Calculated properties

Formula; Case; Functional; Remark; Result
the gas-phase dissociative ionization e⁻ + AlCl3(CO) → AlCl3⁺ + CO + 2 e⁻; -; r2SCAN-D4//ωB97X-D3(BJ); not checked against measurements; E_th (thermochemical, 0 K) 11.70 eV
CO_ads → C_ads + O_ads on Mo(110) (O precoverage 10.7 nm⁻²); in-plane cell area 1.12 nm²; r2SCAN+rVV10//rev-vdW-DF2; "the same calculation in rev-vdW-DF2 missed its lab check on clean surfaces' barriers; the layer has a lower arrangement that the search missed; the layer rearranges into a higher form than its reference, and a lower one may exist; any barrier to entering the layer is left out"; transition-state level on the energy profile, with the gas-phase reactant as zero -0.69 eV
beta-Si₃N₄; (P_Si + C_N) complex, lowest-energy configuration for each charge state; DFT (r2SCAN); not checked against measurements; "trace of the relaxation volume tensor for q = +1, E_F at the VBM 0.9 Å^3; relaxation volume (charge state +1, electron reservoir at the CBM) 3.2 Å^3"
product complex of the gas-phase protolysis Hf(N(CH3)2)4 + HCl → Hf(N(CH3)2)3Cl + HN(CH3)2; singlet state; ωB97M-V//ωB97X-D3(BJ); not checked against measurements; enthalpy minus the summed enthalpies of the isolated reactants, all at 298 K -185.2 kJ/mol